First-principles data

r²SCAN predicts that GeO2 (germania) (Ibam, #72) has a conduction-band effective mass of 0.41 m₀.

rev-vdW-DF2 predicts that GeSbTe (Pnna, #52) (remark: doubtful) has a conduction-band effective mass of 0.30 m₀.

HSE12 predicts that MnPd2O6 (P-31m) has a conduction-band effective mass of 0.74 m₀.

LDA predicts that the platinum tin molybdenum sulfide PtSnMoS6 (P312, #149) (remark: doubtful: the gap is so narrow that the bands may be inverted) has a conduction-band effective mass of 0.69 m₀.

GGA-PBEsol predicts that the rubidium lithium iridium hydride Rb2LiIrH6 (P-3m1, #164) has a conduction-band effective mass of 1.07 m₀.

WC gives NaCu3ZrTeSeS2 (Cm) a conduction-band effective mass of 0.31 m₀.

GGA-PBEsol gives the strontium magnesium antimonide Sr2MgSb2 (Cmc21, #36) a conduction-band effective mass of 0.27 m₀.

LDA predicts that Ge3As2P (C2/m) (remark: doubtful) has a conduction-band effective mass of 0.14 m₀.

r²SCAN gives BeZnS2 (Pmn21) a conduction-band effective mass of 0.40 m₀.

HSE06+D3(BJ) gives a sheet of W3Mo2S7Se3 (Cm) (2 layers) a conduction-band effective mass of 0.36 m₀.

GGA-PBEsol predicts that BiSbTe2O7 (C2, #5) (remark: doubtful: two programs disagree under PBEsol) has a conduction-band effective mass of 0.97 m₀.

HSE06 predicts that RbNbI4Cl2 (P-1, #2) (remark: doubtful) has a conduction-band effective mass of 1.07 m₀.

rVV10 gives TaOI2 (C2/m, #12) a conduction-band effective mass of 0.84 m₀.

vdW-DF3-opt1 gives an atomically thin sheet of hafnium platinum sulfide HfPt2S6 (R-3, #148) (3 layers) a conduction-band effective mass of 0.92 m₀.

GGA-PBEsol gives the bismuth aluminum gallium oxide Bi4Al3GaO12 (P2, #3) a conduction-band effective mass of 0.36 m₀.

EV93 gives an atomically thin sheet of ScSbS3 (P21/m, #11) (2 layers) a conduction-band effective mass of 0.64 m₀.

TASK predicts that CuAuB2S4 (P1, #1) (remark: doubtful) has a conduction-band effective mass of 0.88 m₀.

rVV10 predicts that SnGeO3 (P21/c, #14) has a conduction-band effective mass of 0.59 m₀.

r²SCAN predicts that Cd2CoAs2O8 (P-1, #2) has a conduction-band effective mass of 0.33 m₀.

r²SCAN gives Y2Se3 (yttrium(III) selenide) (R-3c, #167) a conduction-band effective mass of 0.88 m₀.

r²SCAN predicts that Pb2SiO4 (Pnma) has a conduction-band effective mass of 0.98 m₀.

r²SCAN predicts that Cu2C2N2TeS (Pm, #6) has a conduction-band effective mass of 0.63 m₀.

rev-vdW-DF2 gives Ge2SSe (Pmc21, #26) a conduction-band effective mass of 0.24 m₀.

r²SCAN gives the radium strontium cadmium arsenide RaSr2Cd6As6 (P-31m, #162) a conduction-band effective mass of 0.06 m₀.